[G0W0@ωB97X-D3(BJ)//ωB97X-D3(BJ)] gaseous Hf(MeCp)2(OMe), name: methoxobis(methylcyclopentadienyl)hafnium (remark: not checked against measurements): binding energy of occupied level 19 (counted from the highest, with levels of like energy grouped) = 17.9 eV, binding energy of occupied level 20 (counted from the highest, with levels of like energy grouped) = 21.2 eV, binding energy of occupied level 21 (counted from the highest, with levels of like energy grouped) = 21.3 eV, binding energy of occupied level 22 (counted from the highest, with levels of like energy grouped) = 22.2 eV, binding energy of occupied level 23 (counted from the highest, with levels of like energy grouped) = 23.7 eV, binding energy of occupied level 24 (counted from the highest, with levels of like energy grouped) = 26.7 eV
[G0W0@ωB97X-D3(BJ)//ωB97X-D3(BJ)] gaseous Ru(EtCp)(CO)2, name: dicarbonyl(ethylcyclopentadienyl)ruthenium (remark: not checked against measurements): binding energy of occupied level 19 (counted from the highest, with levels of like energy grouped) = 15.5 eV, binding energy of occupied level 20 (counted from the highest, with levels of like energy grouped) = 15.7 eV, binding energy of occupied level 21 (counted from the highest, with levels of like energy grouped) = 15.7 eV, binding energy of occupied level 22 (counted from the highest, with levels of like energy grouped) = 17.2 eV, binding energy of occupied level 23 (counted from the highest, with levels of like energy grouped) = 18.1 eV, binding energy of occupied level 24 (counted from the highest, with levels of like energy grouped) = 18.2 eV
[G0W0@ωB97X-D3(BJ)//ωB97X-D3(BJ)] gaseous Co(MeCp), name: (methylcyclopentadienyl)cobalt (remark: not checked against measurements): binding energy of occupied level 19 (counted from the highest, with levels of like energy grouped) = 20.9 eV, binding energy of occupied level 20 (counted from the highest, with levels of like energy grouped) = 21.8 eV, binding energy of occupied level 21 (counted from the highest, with levels of like energy grouped) = 23.4 eV, binding energy of occupied level 22 (counted from the highest, with levels of like energy grouped) = 26.4 eV
[G0W0@ωB97X-D3(BJ)//ωB97X-D3(BJ)] gaseous Cr(CO)4(PF3), name: tetracarbonyl(trifluorophosphine)chromium (remark: not checked against measurements): binding energy of occupied level 19 (counted from the highest, with levels of like energy grouped) = 34.1 eV, binding energy of occupied level 20 (counted from the highest, with levels of like energy grouped) = 34.9 eV, binding energy of occupied level 21 (counted from the highest, with levels of like energy grouped) = 38.4 eV, binding energy of occupied level 22 (counted from the highest, with levels of like energy grouped) = 39.9 eV
[G0W0@ωB97X-D3(BJ)//ωB97X-D3(BJ)] gaseous BMe2(dmae), name: (2-dimethylaminoethoxy)dimethylborane (remark: not checked against measurements): binding energy of occupied level 19 (counted from the highest, with levels of like energy grouped) = 21.1 eV, binding energy of occupied level 20 (counted from the highest, with levels of like energy grouped) = 21.5 eV, binding energy of occupied level 21 (counted from the highest, with levels of like energy grouped) = 22.1 eV, binding energy of occupied level 22 (counted from the highest, with levels of like energy grouped) = 24.0 eV, binding energy of occupied level 23 (counted from the highest, with levels of like energy grouped) = 29.4 eV, binding energy of occupied level 24 (counted from the highest, with levels of like energy grouped) = 30.7 eV
[G0W0@ωB97X-D3(BJ)//ωB97X-D3(BJ)] gaseous OCH2CF3, name: 2,2,2-trifluoroethoxyl radical (remark: not checked against measurements): binding energy of occupied level 19 (counted from the highest, with levels of like energy grouped) = 31.9 eV, binding energy of occupied level 20 (counted from the highest, with levels of like energy grouped) = 33.5 eV, binding energy of occupied level 21 (counted from the highest, with levels of like energy grouped) = 38.6 eV, binding energy of occupied level 22 (counted from the highest, with levels of like energy grouped) = 41.4 eV
[G0W0@ωB97X-D3(BJ)//ωB97X-D3(BJ)] gaseous Si(OMe)3(OiPr), name: isopropoxytrimethoxysilane: binding energy of occupied level 19 (counted from the highest, with levels of like energy grouped) = 19.7 eV
[G0W0@ωB97X-D3(BJ)//ωB97X-D3(BJ)] gaseous MoO(Me-amd)2, name: bis(N,N'-dimethylacetamidinato)oxomolybdenum (remark: not checked against measurements): binding energy of occupied level 19 (counted from the highest, with levels of like energy grouped) = 16.4 eV, binding energy of occupied level 20 (counted from the highest, with levels of like energy grouped) = 17.3 eV, binding energy of occupied level 21 (counted from the highest, with levels of like energy grouped) = 21.2 eV, binding energy of occupied level 22 (counted from the highest, with levels of like energy grouped) = 23.0 eV, binding energy of occupied level 23 (counted from the highest, with levels of like energy grouped) = 23.9 eV, binding energy of occupied level 24 (counted from the highest, with levels of like energy grouped) = 25.9 eV